Computed values

Fd-3m YPt2(110) on Fm-3m GeTe(111), fit 2 / r²SCAN+rVV10 / shortest interfacial contact distance: 2.47 Å / interfacial dipole shift: -0.412 eV
C2/m NbSb2(001) on Ia-3 Lu2O3(110) / r²SCAN+rVV10 / shortest interfacial contact distance: 2.03 Å / interfacial dipole shift: 2.05 eV
Ca3PN (110) (Pm-3m) covered by TiC (100) (Fm-3m) / r²SCAN+rVV10 / shortest interfacial contact distance: 2.64 Å / interfacial dipole shift: 2.36 eV
YAlO3 (100) (Pnma) covered by TiSi (110) (Pnma) / r²SCAN+rVV10 / shortest interfacial contact distance: 1.91 Å / interfacial dipole shift: 0.685 eV
BaTiO3 (100) (P4mm) covered by CuAl (001) (C2/m) / r²SCAN+rVV10 / shortest interfacial contact distance: 1.85 Å / interfacial dipole shift: -0.308 eV
Cu3VSe4 (110) (P-43m) covered by TaN (100) (Fm-3m) / r²SCAN+rVV10 / shortest interfacial contact distance: 1.96 Å / interfacial dipole shift: -0.838 eV
I4/mmm TaNi2(110) on I41/a SrZnF4(001) / r²SCAN+rVV10 / shortest interfacial contact distance: 1.98 Å / interfacial dipole shift: 0.576 eV
InGaSb2 (100) (P-4m2) [zincblende (110)] covered by Pt2Ge3 (100) (Pnma) / r²SCAN+rVV10 / shortest interfacial contact distance: 2.43 Å / interfacial dipole shift: 0.266 eV
ScAuSn (100) (F-43m) covered by TiAlN2 (001) (P4/mmm) [rock salt (100)] / r²SCAN+rVV10 / shortest interfacial contact distance: 2.24 Å / interfacial dipole shift: -2.47 eV
RuS2 (100) (Pa-3) covered by ScAs (100) (Fm-3m) / r²SCAN+rVV10 / shortest interfacial contact distance: 2.50 Å / interfacial dipole shift: -0.371 eV
SrSb2O6 (11-20) (P-31m) covered by ZrRh3 (111) (Pm-3m) / r²SCAN+rVV10 / shortest interfacial contact distance: 2.02 Å / interfacial dipole shift: -0.0770 eV
NdS2 (100) (P2_1/c) covered by Ta2Ni (101) (I4/mcm) / r²SCAN+rVV10 / shortest interfacial contact distance: 2.31 Å / interfacial dipole shift: -0.249 eV
MgSb2O6 (100) (P4_2/mnm) covered by Ni3Se2 (10-11) (R32) / r²SCAN+rVV10 / shortest interfacial contact distance: 1.89 Å / interfacial dipole shift: -1.78 eV
Fm-3m YB12(100) on Pnma YScO3(100) / r²SCAN+rVV10 / shortest interfacial contact distance: 1.42 Å / interfacial dipole shift: 2.04 eV
Fm-3m AgBr(100) on Fd-3m Ge(100) / r²SCAN+rVV10 / shortest interfacial contact distance: 2.52 Å / interfacial dipole shift: 0.620 eV
Im-3m Fe(110) on Aea2 Si2CN4(100) / r²SCAN+rVV10 / shortest interfacial contact distance: 2.07 Å / interfacial dipole shift: 0.0370 eV
Ba2ZnAs2 (110) (Ibam) covered by Ag (110) (Fm-3m), coincidence cell 2 / r²SCAN+rVV10 / shortest interfacial contact distance: 2.53 Å / interfacial dipole shift: 2.29 eV
SiO2 (10-11) (P3_221) covered by BaMg2Sb2 (0001) (P-3m1), coincidence cell 3 / r²SCAN+rVV10 / shortest interfacial contact distance: 1.83 Å
Si (111) (Fd-3m) covered by Bi12SiO20 (110) (I23) / r²SCAN+rVV10 / shortest interfacial contact distance: 1.62 Å
BaSb2O6 (10-11) (P-31m) covered by LiPd (10-11) (P-6m2) / r²SCAN+rVV10 / shortest interfacial contact distance: 1.84 Å / interfacial dipole shift: -0.836 eV
NbRh3 (110) (Pm-3m) covered by Li (110) (Im-3m), coincidence cell 3 / r²SCAN+rVV10 / shortest interfacial contact distance: 2.50 Å / contact potential across the interface: -0.719 eV
ZnAs (100) (Pbca) covered by ThN (100) (Fm-3m) / r²SCAN+rVV10 / shortest interfacial contact distance: 3.01 Å / interfacial dipole shift: -2.64 eV
La2O2Se (0001) (P-3m1) covered by Mg (0001) (P6_3/mmc), coincidence cell 3 / r²SCAN+rVV10 / shortest interfacial contact distance: 2.09 Å / interfacial dipole shift: 1.66 eV
Pm-3m ZrIr3(111) on Fm-3m Mg2Sn(111) / r²SCAN+rVV10 / shortest interfacial contact distance: 2.62 Å / interfacial dipole shift: 1.77 eV